Simulation summary

According to binary-encounter-Bethe (BEB) theory on Hartree-Fock orbitals with an ωB97M-V threshold, gaseous Co(C2H4)2 (name: bis(ethylene)cobalt) (remark: not checked against measurements; its ionization threshold is unsure; spin-contaminated) has an electron-impact ionization rate constant (Maxwellian EEDF, Te = 2 eV) of 8.8e-16 m³/s, an electron-impact ionization rate constant (Maxwellian EEDF, Te = 3 eV) of 4.7e-15 m³/s and an electron-impact ionization rate constant (Maxwellian EEDF, Te = 5 eV) of 2.3e-14 m³/s.
At the r2SCAN with semicore states level, an O atom (bonded to 3 Ga at 1.87 to 1.96 Å) in amorphous indium gallium zinc oxide with an atomic ratio of In:Ga:Zn = 1:2:1 (quenched structure 7, no defects) (remark: such values missed their lab check; a learned potential made the glass) shows a ¹⁷O quadrupolar coupling constant C_Q of 5.99 MHz.
According to r2SCAN on HSE06 geometries, Co on Ge's site in diamond-cubic Ge (space group Fd-3m) (at the measured lattice, charge 0, spin 1/2, about C3v symmetry, nucleus: Co with 4 Ge at 2.35 to 2.38 Å, part of the defect and with the most spin) (remark: not checked against measurements; may be spin-contaminated) has a cobalt-59 electric quadrupole coupling constant eQV_zz/h of -33.7 MHz.
According to r2SCAN+rVV10 with PBEsol's Born charges and ε∞, Zr-substituted perovskite PbTiO3 (2 Zr on Ti sites per 8 formula units) (1 SQS cell, unstressed, sp. gr. P4mm, apc ≤ bpc ≤ cpc, monodomain, 0 K, const. strain) (remark: this method missed its lab check; functionals give different forms of the perovskite cell; the cell is polar, so this may be a frozen ferroelectric's response) has a dielectric constant along b between fields of ±1 MV/cm of 121, a P(1 MV/cm) − P(0) along b of 10.61 μC/cm² and an energy stored per unit volume in a 1 MV/cm field parallel to b of 5.20 J/cm³.
According to r2SCAN-D4/SMD//B3LYP-D4, the aqueous cleavage of the Si-Si bond of SiH(SiH3)2-SiH3 (a cluster model of silicon) by F⁻ (6 further explicit waters, etchant at 1 mol/L, direct path with no adduct) (remark: this method missed its lab check) has an activation free energy at 25 °C (largest rise from the reactants or any earlier minimum) of 121.2 kJ mol⁻¹ and a log10 k (Eyring, per bond, k in s⁻¹, 25 °C, 1 M etchant) of -8.4.
At the ωB97X-D3(BJ) level, the transition state of the gas-phase protolysis TiCl4 + HBr → TiBrCl3 + HCl (singlet path) shows an imaginary frequency magnitude of 461 1/cm and a net Hirshfeld charge on the first reactant moiety of -0.01 e.
At the r2SCAN level, the Ge_Al–Ge_Al complex in α-Al2O3 (global-minimum configuration found for each charge state) (remark: the pair may not be bound; not checked against measurements) shows a lowest of the three principal elastic dipole components, charge +2, Fermi level pinned to the VBM (positive = lattice dilation) of 1.3 eV, a median eigenvalue of Pij for q = +2 and EF = Ev (positive = lattice expansion) of 1.6 eV and a maximum principal elastic dipole, charge +2, EF − E_VBM = 0 (positive for expansion) of 17.0 eV.
At the LAK on r2SCAN geometries level, a Zn atom (bonded to 4 O; 3.84 Å from the defect) at an O vacancy holding one H (charge +1; as H on metal; the missing O was bonded to 1 In and 2 Zn; nearest metals Zn at 1.7 Å, Zn at 1.9 Å, In at 2.2 Å, Zn at 3.3 Å and Zn at 3.5 Å) in amorphous InZnO_x (In/Zn = 1/1) (remark: such values missed their lab check; a learned potential made the glass) shows a C_Q (e²qQ/h) of ⁶⁷Zn of 24.2 MHz.